When MnCrGa (Fmm2) is calculated with DFT (LDA) (remark: doubtful: it includes the strain energy of another functional's geometry), the Mn₂Ga–Cr₂Ga mixing energy (I4/mmm endmembers as reference) is -25.30 meV per atom.